Calculated properties

Calculations on an In atom (bonded to 4 O at 2.07 to 2.31 Å and 1 S at 2.46 Å; bonded to the added S; 1.2 Å into the amorphous InGaZnO4 from the interface) at an O vacancy with added S (charge 0; 0.3 Å into the amorphous Al2O3 from the interface) in a stack of amorphous InGaZnO<sub>4</sub> with an amorphous Al<sub>2</sub>O<sub>3</sub> overlayer with PBEsol ΔSCF on HSE06 geometries (remark: atoms' shifts narrowly missed their lab check; one small model of the interface; includes a wider rearrangement of the stack) yield a core-level shift (CLS) of In 3d from its mean binding energy inside the pristine (defect-free) amorphous InGaZnO<sub>4</sub> of 0.49 eV, an In 3d binding energy shift due to initial-state effects, relative to the line averaged over the interior of the amorphous InGaZnO<sub>4</sub> before the defect is introduced of 0.57 eV and an In 3d CLS, screening part (ref. mean line inside defect-free a-InGaZnO<sub>4</sub>) of -0.08 eV.

Calculations on the recoil ejection of HfF3 from the surface of rearranged form of bare monoclinic HfO2(001), then modified (O replaced by 2 F: 2.8 per nm²) (kick along the outward normal to the group HfF3 as a whole with ligands that it shared with its neighbours, which has 4 Hf-O and 3 F-Hf bonds to the surface and whose Hf lies 1.60 Å below the highest atom, 1.06 nm² cell at 0 K, one trajectory after a recoil of 30.52 eV) with r2SCAN molecular dynamics yield a max. displacement in the slab as the HfF<sub>3</sub> group gets clear of 4.77 angstrom.

Calculations on initially unpassivated GaAs(110) with oxygen adsorbed to an areal density of 26.6 atoms/nm² (1.35 nm² cell) with RPBE//r2SCAN+rVV10 (remark: a rebuilt layer, which a real surface needn't reach; r2SCAN+rVV10 missed its lab check on level shifts) yield a vacuum-level shift ΔE<sub>vac</sub> from the unmodified surface, with the slab-interior potential as reference of -0.05 eV.

With harmonic transition-state theory on optB88-vdW//rev-vdW-DF2, we obtain for the reaction Al(iPr-amd)Cl* → Al(iPr-amd)* + Cl* on Al-terminated NiAl(100) (iPr-amd: N,N'-diisopropylacetamidinate) (remark: the same calculation in rev-vdW-DF2 missed its lab check on barriers) a 200 °C forward rate constant, log10(k/s⁻¹) of 4.8, a 300 °C forward rate constant, log10(k/s⁻¹) of 6.2, a 400 °C forward rate constant, log10(k/s⁻¹) of 7.1 and a log10 k<sub>b</sub> (s⁻¹ per site, unit coverages) at 300 °C of 6.9.

With PBEsol on r2SCAN geometries, we obtain for a single interstitial Ni atom in a-AlN (charge +1, Fermi level at mid-gap, mean over cells' lowest sites) (remark: not checked against measurements; a learned potential made the glass) an E<sub>sol</sub> (ref. bulk Ni) of 1.26 eV and a solution energy relative to a free nickel atom of -4.20 eV.

Calculations on the ligand transfer F* + SOCl2 → Cl* + SOFCl, which hands Cl to a top Al atom (originally bonded to 4 F and 2 O) on amorphous AlOF (1.39 nm² cell) with r2SCAN+rVV10 (remark: this method missed its lab check on barriers; a higher saddle may lie on the way; a lower path may exist; includes a rearrangement after desorption; one site of one small amorphous model; the barrier may be largely the molecule's release from another site; the starting site has a lower form) yield a largest cumulative energy rise from any state to a later one on the reaction and desorption pathway of 1.43 eV.

With r2SCAN+rVV10, we obtain for the band of the wag of H bonded to Mo and Si (one mode per cell) at the reacting site after the step SiH3* → SiH2* + H* (earlier: SiH4 dissociates at its bond to H) on bare Mo(110) surface (1.1 nm² cell) (remark: such values missed their lab check in r2SCAN+rVV10; the product may have lower forms) a harmonic vibrational wavenumber ν̃ of 302 cm-1 and a harmonic wavenumber with deuterium substituted for hydrogen of 226 cm-1.

Calculations on layered hexagonal (held flat) Zn0.67Mg0.33O with Ce on 4.17% of the cation sites and compensating vacancies on 4.17% of the cation sites (stress-free, one quasi-random Zn28Mg16Ce2O48 cell) with DFT (LDA) (remark: not checked against measurements) yield an energy relative to the wurtzite-type (B4) structure of 32.1 meV per formula unit.